Compound & Case & Theory & Remark & Result \\
\hline
F-covered bixbyite In2O3(111) with 3.4 F atoms per nm² & in-plane supercell area: 1.78 nm2 & r2SCAN+rVV10 & - & E_HOMO of the slab (vs. vacuum level) -7.25 eV; lowest unoccupied state of the slab, referenced to the vacuum level -5.26 eV \\
amorphous SiO2 surface bearing 4.1 OH groups per nm² & reaction O-H* + MoF6 → O-MoF5* + HF at a full inhibitor layer of trimethoxy(propyl)silane (bound by Si(nPr)(OMe)3 + H* → SiC5H13O2* + CH4O; 2.8 per nm²), 1.45 nm² periodic slab model & optB88-vdW//r2SCAN+rVV10 & not checked against measurements; one patch of a glass that a learned potential made; the slab has a lower form & ETS relative to the separated reactants 1.96 eV; Ea from the adsorbed state 2.34 eV; reaction energy to the adsorbed products, relative to the separated reactants 1.74 eV; overall reaction energy, separated reactants to separated products 1.25 eV \\
2H-MoSe2 (P63/mmc) with As on 6.25% of the Se sites (2.0×10²¹ cm⁻³) & bulk layered crystal, periodic array of neutral dopants, at the undoped r2SCAN+rVV10 lattice, site symmetry 3m & r2SCAN+rVV10 & not checked against measurements & mean NN distance dNN of As 2.520 Å; magnitude of the As off-centring from the lattice site 0.05 Å; mean nearest-neighbour distance at the substitution site in the pristine host 2.530 Å \\
short-circuited NiSi2(001)/HfO2(001)/NiSi2(001) capacitor with a ferroelectric Pca2_1 film and Ni-terminated electrodes & ferroelectric: 8 cation layers, single domain, electrodes: fluorite-type NiSi2 strained to the ferroelectric, interfaces: abrupt, polarization reference: cubic fluorite & LDA on r2SCAN+rVV10 geometries & the same calculation in HSE06 missed its lab check; the electrode is strained by up to 6.7% & electron Schottky barrier height with polarization pointing away from the interface 2.43 eV; n-type SBH (polarization into the interface) 2.55 eV; hole Schottky barrier height with polarization pointing away from the interface 1.89 eV; hole barrier height for polarization directed toward the interface 1.77 eV \\
a-Si3N4 slab terminated by NH2 (4.3 nm⁻²) and NH (4.3 nm⁻²) & WCl5 adsorbed on a full inhibitor layer of acetic acid (bound by AcOH + NH2* → C2H3O2* + NH3; 4.3 per nm²), less one molecule per cell,, 1.16 nm² supercell, gas pressure 10 Pa & transition-state theory on optB88-vdW//r2SCAN+rVV10 & not checked against measurements; one patch of a glass that a learned potential made; the slab has a lower form; with estimated vibrations & log10 of the equilibrium fractional coverage of the molecular (non-dissociated) precursor state at 400 °C, ignoring its reactions -4.1 \\
gas-phase reaction Ru(iPr-amd)2(CO)2 + NH3 → Ru(NH2)(iPr-amd)(CO)2 + HiPr-amd & iPr-amd: N,N'-diisopropylacetamidinato & r2SCAN-D4//PBE0-D3(BJ) & not checked against measurements & molar enthalpy of reaction, Δ_rH_m, at 298 K 124.2 kJ/mol \\
F adsorbed on Si-terminated NiSi2(111) & 2.0 F/nm², most stable site & rev-vdW-DF2 & - & max. host atom displacement 0.04 Å; host strain energy E_strain 0.03 eV \\
Cu(111) (clean surface) & reaction [C2H5O]* + HfCp(NMe2)3 → NMe2* + [C2H5O]Hf(C5H5)(NMe2)2 (HfCp(NMe2)3 = (cyclopentadienyl)tris(dimethylamido)hafnium) at a full inhibitor layer of ethanol (bound by EtOH → C2H5O* + ½ H2; 4.7 per nm²), 1.48 nm² periodic slab model & rev-vdW-DF2//r2SCAN+rVV10 & not checked against measurements; an unconfirmed saddle & ETS relative to the separated reactants 0.80 eV; Ea from the adsorbed state 1.22 eV \\
bare m-ZrO2(-111) surface & etch step *Zr + *OH + HF(g) → *Zr-F + H2O(g) (HF turning OH into H2O; once the site has reacted with 1 HF), in-plane supercell area: 1.33 nm2 & rev-vdW-DF2//r2SCAN+rVV10 & not checked against measurements; no saddle was found; the barrier from the intact adsorbed state is unknown & max_(i<j) (Ej − Ei) along the reaction path, including desorption 0.69 eV \\
amorphous InGaZnO4 of low density (5.24 g/cm³) & O atom (bonded to 2 Ga and 1 Zn; 3.32 Å from the defect) at an O vacancy (charge +2; the missing O was bonded to 2 In and 1 Zn; nearest metals In at 2.0 Å, In at 2.1 Å, Zn at 2.3 Å, Ga at 3.1 Å and Zn at 3.2 Å) & HSE06 on r2SCAN geometries & such values missed their lab check; a learned potential made the glass; includes a lasting rearrangement of the glass & ¹⁷O NMR quadrupolar coupling parameter C_Q 5.06 MHz \\
Ti_4 cluster on the clean GaN(10-10) surface & - & r2SCAN+rVV10 & this method missed its lab check; reactions weren't searched for, so a lower one may exist & energy of the configuration with broken surface bonds relative to the lowest-energy intact one -3.68 eV \\
a-In–Ga–Zn–O with cation ratio In:Ga:Zn = 10:1:1 & O atom (bonded to 4 In; 3.76 Å from the defect) at interstitial H (charge -1; as a hydroxyl; nearest metals In at 2.6 Å, Zn at 2.6 Å, In at 2.7 Å, In at 2.8 Å and Zn at 2.9 Å) & LAK on r2SCAN geometries & such values missed their lab check; a learned potential made the glass; it may ionize in a larger cell; metals trap two of the electrons, and in HSE06 such forms are almost never as stable as charge +1 & ¹⁷O NMR quadrupolar coupling parameter C_Q 1.62 MHz \\
monoclinic HfO2(010) between Mo(110) electrodes & mean line of the regular Hf atoms 3 to 5.5 Å from the metal in the monoclinic HfO2(010) in a stack & PBEsol on r2SCAN geometries & one small model of the interface; the frozen core made Hf's shifts 21% too large in test molecules & RMS deviation of per-atom initial-state Hf 4f shifts from their mean 0.03 eV \\
amorphous Al2O3 bearing 7.2 OH groups per square nanometer & Nb atom (bonded to 5 Cl, and to O of the surface) of intact adsorbed NbCl5, areal coverage of 0.90 per square nanometer & PBEsol ΔSCF on r2SCAN+rVV10 geometries & its lab check passed, but had no case like this; one small patch, and a learned potential made the glass; the surface is metastable, as it has a lower form; its calibration, in a metal, may not carry over; less sure, as electrons probably drifted into a level that the hole pulls down; less sure for a transition metal in a compound & Nb 3d5/2 core-electron binding energy (CEBE) from the adsorbate-free substrate's vacuum level on a scale anchored to one measured line 212.36 eV \\
HfF4 (amorphous) & reaction Hf(NMe2)2* + 2 F* → Hf vacancy + HfF2(NMe2)2(g) at a top Hf atom (originally bonded to 6 F), in-plane supercell area: 1.39 nm2 & r2SCAN+rVV10 & not checked against measurements; one site of one small amorphous model & E_des of the etch product 3.30 eV \\
otherwise hydrogen-terminated Si(110) surface & band of the wag of SiH2 bonded to Cl and Ge (one mode per cell) at the reacting site before the step SiH2Cl* → SiH* + HCl(g) (at two bonded surface atoms (Ge-SiH2Cl and Ge-H)), slab model with a cell area of 1.3 nm² & r2SCAN+rVV10 & not checked against measurements; this method's intensities are noisy on Si and Ge, and weak ones by twofold or more & integrated IR absorption intensity per cell, polarised along the surface normal 120 km/mol \\